Task: estimate the r²SCAN result for Ta2WO8 (Cm).
Answer: softest optical mode frequency at q = 0 (negative if unstable) -185.3 1/cm

Q: What does WC give for BaIr2Cd (R-3m)?
A: The DOS within ~0.2 eV of E_F is 0.722 states/eV per atom.